First-principles data

crystal & space group & system & theory & remark & static dielectric constant & measured \\
\hline
HgZnSiS$_4$ & I$\bar{4}$ & - & DFT-PBE & - & 12 & - \\
Ge3SiO8 & R-3 & - & DFT-PBEsol & - & 19 & - \\
vacancy-ordered double perovskite Rb$_2$TeCl$_6$ & Fm$\bar{3}$m & under biaxial strain of -3.6% in the (001) plane, other dimensions fixed & DFT-PBE & - & 9 & - \\
BAlN$_2$ & P$\bar{4}$m2 & - & DFT-PBE & - & 11 & - \\
Ca$_3$PCl$_3$ perovskite & - & +3.6% shear deformation between [110] and [001] & DFT-PBEsol & - & 10 & - \\
PbSnBr$_6$ & R3 & - & PBE+D3(BJ) & - & 10 & - \\
Mg$_2$ZnO$_3$ & P$\bar{6}$m2 & [1$\bar{1}$00] axis strained uniaxially by -1.2% & DFT-PBE & - & 11 & - \\
YSc$_2$InN$_4$ & I$\bar{4}$m2 & -1% (001) biaxial strain & DFT-PBE & doubtful & 69 & - \\
KNaSbNbO6 & F-43m & +3% biaxial strain in the (110) plane, other dimensions held & DFT-PBE & - & 80 & - \\
t-ZrO$_2$ & - & +1.5% (110) biaxial strain & DFT-PBE & doubtful & 185 & unstrained ZrO2 (tetragonal, P42/nmc): static permittivity = 26 (ceramic, 298 K, at 100 kHz) \\
TiSiC$_2$ & P3m1 & - & DFT-PBE & - & 19 & - \\
GaP & R$\bar{3}$m & -0.8% (10$\bar{1}$0) biaxial strain & DFT-PBE & doubtful & 14 & unstrained GaP (zincblende, F-43m): static permittivity = 11 (300 K) \\
RbZnScN$_2$ & P$\bar{4}$m2 & - & DFT-PBE & - & 11 & - \\
layered α-LiAlO$_2$ & - & -2.4% (0001) biaxial strain & DFT-PBEsol & - & 10 & - \\
cubic SrF2 & Fm-3m & - & PBE+D3 & - & 7 & static permittivity = 6.5 (300 K, at 500 Hz-100 GHz) \\
PbBi$_2$TiO$_6$ & R3 & -1% (0001) biaxial strain & DFT-PBEsol & - & 40 & - \\